First-principles data

At the r²SCAN level, the point defect Vac_Ru[0] (12-fold site) in hexagonal YRu6As4 [No. 187] (calculated in a cell of 33 atoms) shows an average nearest-neighbor outward relaxation at the defect site of -0.017 Å and a maximum atomic displacement in the host lattice of 0.065 Å.
According to HISS, the (010) surface plane of orthorhombic VMo [No. 59] (13.0-Å-thick slab) has a theoretical band gap Eg of 0.00 eV.
At the r²SCAN+rVV10 level, a neutral Cu vacancy in Mn4CuAl5 [P4/mmm] (40-atom cell, from the pure elements) (remark: doubtful: it includes the strain energy of another functional's geometry) shows a defect formation enthalpy ΔHf of 0.73 eV.
According to r²SCAN, C substituting for N (site 1 of 3) in ZrNb2N3 [P-6m2] (1 in 24) has an energy of substitution of 1.48 eV.